ordered Si0.5Ge0.5 [P63mc] (+1% (10-10) biaxial strain) was studied in Tersoff (force field), where its ΔE vs. the undeformed cell equals 2.442 meV per atom and its mean in-plane stress σ_∥ (positive = tensile) equals 1.814 GPa.
Within PET-OMat-S (machine-learned potential), BrClH2Na4O2 [Pm] (-3% strain along [010], no Poisson relaxation) is found to have a ΔE vs. the undeformed cell of 3.251 meV per atom and a uniaxial stress (tension positive) of -2.130 GPa.
Within r²SCAN, BiGeO5Sb [Cm] (uniaxial strain ε = +2.4% along [001]) is found to have a ΔE vs. the undeformed cell of 2.999 meV per atom and a uniaxial stress (tension positive) of 2.658 GPa.
Within r²SCAN, HgK2Se4Sn [I-42m] (-1.5% (001) biaxial strain) is found to have a ΔE vs. the undeformed cell of 2.097 meV per atom and a mean in-plane stress σ_∥ (positive = tensile) of -0.803 GPa.
B2CaO6Si [R-3] (+2% (11-20) biaxial strain) was studied in MACE-MPA-0 (machine-learned potential), where its ΔE vs. the undeformed cell equals 6.718 meV per atom and its mean in-plane stress σ_∥ (positive = tensile) equals 5.381 GPa.
AsBa4BiO8 [Cmmm] (uniaxial strain ε = +1.5% along [100]) was studied in r2SCAN+D3(BJ)+SOC, where its ΔE vs. the undeformed cell equals 1.516 meV per atom and its uniaxial stress (tension positive) equals 1.944 GPa.
YLu3Zr2P6 [Amm2] (+0.75% biaxial strain in the (010) plane) was studied in PET-OMAD-S (machine-learned potential), where its ΔE vs. the undeformed cell equals 1.666 meV per atom and its mean in-plane stress σ_∥ (positive = tensile) equals 1.808 GPa.
As2Ba4BrH [R-3m] (-1.5% (0001) biaxial strain) was studied in r²SCAN, where its ΔE vs. the undeformed cell equals 2.352 meV per atom and its mean in-plane stress σ_∥ (positive = tensile) equals -0.721 GPa.
Within r²SCAN, Ge2Sn4Se5Te [P3m1] (-1.5% biaxial strain in the (11-20) plane, other dimensions held) is found to have a ΔE vs. the undeformed cell of 3.129 meV per atom and a mean in-plane stress σ_∥ (positive = tensile) of -1.279 GPa.
Zn2SiO4-III [Pnma] (-1% biaxial strain in the (010) plane) was studied in PET-OMat-S (machine-learned potential), where its ΔE vs. the undeformed cell equals 1.100 meV per atom and its mean in-plane stress σ_∥ (positive = tensile) equals -1.309 GPa.
AlAsIn2P2 [I-4m2] (+0.8% (001) biaxial strain) was studied in GGA-PBEsol, where its ΔE vs. the undeformed cell equals 0.883 meV per atom and its mean in-plane stress σ_∥ (positive = tensile) equals 0.731 GPa.
Ag2MgS4Sn [P-42m] (-3% (001) biaxial strain) was studied in SOGGA, where its ΔE vs. the undeformed cell equals 6.417 meV per atom and its mean in-plane stress σ_∥ (positive = tensile) equals -1.498 GPa.